1. BaZnAl3 in I4mm: r2SCAN meta-GGA electrons per atom (filled shells, Ba 5p) 5.9, band centre from the Fermi level (filled shells, Ba 5p) -13.26 eV, electrons per atom (filled shells, Zn 3d) 9.9, band centre from the Fermi level (filled shells, Zn 3d) -7.37 eV, electrons per atom (filled shells, Al 3p) 2.6, band centre from the Fermi level (filled shells, Al 3p) -2.62 eV
2. ZrMoO4 in C2/m: r²SCAN+U largest spin moment within a sphere 1.15 μB